DFT results

Na2Mg2SiSe (Pmm2) was studied in PBEsol, where its mean density of states in a window of roughly ±0.2 eV centred on E$_F$ equals 0.230 states/eV per atom.
Within LDA, TaTeF$_2$ (#123) is found to have a mean density of states in a window of roughly ±0.2 eV centred on E$_F$ of 0.515 states/eV per atom and a ⟨v$_F$⟩ of 5.003 10⁵ m/s.
Mo$_3$Co$_5$ (#155) (using the W$_5$Mo$_3$ cell parameters) was studied in LDA (remark: doubtful), where its mean density of states in a window of roughly ±0.2 eV centred on E$_F$ equals 1.307 states/eV per atom.
Sn$_2$CuPd$_5$ (#25) was studied in PBE, where its mean density of states in a window of roughly ±0.2 eV centred on E$_F$ equals 0.375 states/eV per atom.
Within PBE, CoNiSi$_2$ (#123) (using the RuCoSi$_2$ cell parameters) is found to have a mean density of states in a window of roughly ±0.2 eV centred on E$_F$ of 0.651 states/eV per atom and a ⟨v$_F$⟩ of 3.813 10⁵ m/s.
Within PBE, NbVN$_2$ (#194) is found to have a mean density of states in a window of roughly ±0.2 eV centred on E$_F$ of 0.304 states/eV per atom.
Hg$_3$STe$_2$ (#164) (using the Cd$_3$STe$_2$ cell parameters) was studied in optB88-vdW, where its mean density of states in a window of roughly ±0.2 eV centred on E$_F$ equals 0.489 states/eV per atom.
Pt3Al (Pm-3m) was studied in PBEsol, where its mean density of states in a window of roughly ±0.2 eV centred on E$_F$ equals 0.655 states/eV per atom and its ⟨v$_F$⟩ equals 3.876 10⁵ m/s.
HfTe$_2$ (#164) was studied in rev-vdW-DF2, where its mean density of states in a window of roughly ±0.2 eV centred on E$_F$ equals 0.278 states/eV per atom and its ⟨v$_F$⟩ equals 4.637 10⁵ m/s.
MoTiS$_4$ (#6) was studied in LDA (VWN), where its mean density of states in a window of roughly ±0.2 eV centred on E$_F$ equals 0.585 states/eV per atom.
Cd$_2$SrSb$_2$ (#164) ((10$\bar{1}$0) biaxial strain, ε = +1.5%) was studied in PBE, where its mean density of states in a window of roughly ±0.2 eV centred on E$_F$ equals 0.028 states/eV per atom, its E$_{strain}$ equals 2.620 meV atom⁻¹ and its average in-plane stress (tensile positive) equals 1.005 GPa.
B20 SnRh (-1% uniaxial strain parallel to [110]) was studied in r2SCAN (remark: doubtful), where its mean density of states in a window of roughly ±0.2 eV centred on E$_F$ equals 0.228 states/eV per atom.
PtMgO$_2$ (#166) was studied in LAK, where its mean density of states in a window of roughly ±0.2 eV centred on E$_F$ equals 0.902 states/eV per atom and its ⟨v$_F$⟩ equals 2.621 10⁵ m/s.
Within LDA, MnSnN2 (P3m1) is found to have a mean density of states in a window of roughly ±0.2 eV centred on E$_F$ of 0.491 states/eV per atom, a spin polarization around the Fermi energy of -29.46 % and a highest spin magnetic moment among all atomic sites of 2.115 Bohr magnetons.
Ni$_2$TiCoGe$_4$ (#6) ((100) in-plane biaxial strain of +3%, no out-of-plane cell relaxation) was studied in r2SCAN, where its mean density of states in a window of roughly ±0.2 eV centred on E$_F$ equals 0.453 states/eV per atom.
A 2D form of HfTaSn2S8 was studied in PBEsol, where its mean density of states in a window of roughly ±0.2 eV centred on E$_F$ equals 0.140 states/eV per atom.
Within PBE, MoTa$_2$N$_3$ (#189) is found to have a mean density of states in a window of roughly ±0.2 eV centred on E$_F$ of 0.580 states/eV per atom, a spin polarization around the Fermi energy of 27.99 %, a highest spin magnetic moment among all atomic sites of 0.298 Bohr magnetons, a direction-averaged ω$_p$ of 4.218 eV, a Drude plasma frequency for light polarized in the basal plane of 3.574 eV and a Drude ħω_p (c-axis component) of 5.275 eV.
Within PBEsol, Ni$_4$PtFe (#156) ((0001) in-plane biaxial strain of +1%, no out-of-plane cell relaxation) is found to have a mean density of states in a window of roughly ±0.2 eV centred on E$_F$ of 1.447 states/eV per atom, a spin polarization around the Fermi energy of -74.09 %, a highest spin magnetic moment among all atomic sites of 2.555 Bohr magnetons, an E$_{strain}$ of 3.863 meV atom⁻¹ and an average in-plane stress (tensile positive) of 5.101 GPa.
ZrV$_2$Si$_2$ (#139) was studied in PBE, where its mean density of states in a window of roughly ±0.2 eV centred on E$_F$ equals 0.549 states/eV per atom.
Within optB88-vdW, ZrCo$_2$SrO$_6$ (#123) (at 9 GPa) (remark: doubtful) is found to have a mean density of states in a window of roughly ±0.2 eV centred on E$_F$ of 0.409 states/eV per atom.
Within PBE, In$_4$CuPd (#97) is found to have a mean density of states in a window of roughly ±0.2 eV centred on E$_F$ of 0.416 states/eV per atom.
Within PBEsol, InCrF4 (P-43m) is found to have a mean density of states in a window of roughly ±0.2 eV centred on E$_F$ of 0.977 states/eV per atom and a spin polarization around the Fermi energy of 100 %.
Within r2SCAN, NiBi (Fm-3m) (on the lattice of CuBi) is found to have a mean density of states in a window of roughly ±0.2 eV centred on E$_F$ of 0.692 states/eV per atom, a ⟨v$_F$⟩ of 8.152 10⁵ m/s and a highest spin magnetic moment among all atomic sites of 0.000 Bohr magnetons.
Within r2SCAN, PdCo$_3$Si$_4$ (#146) ((10$\bar{1}$0) biaxial strain, ε = +2%) is found to have a mean density of states in a window of roughly ±0.2 eV centred on E$_F$ of 0.420 states/eV per atom.